## Cs3KCo2Cl8 (P-3m1)
r2SCAN+U+rVV10 results
magnetization M: 0.00 μB/atom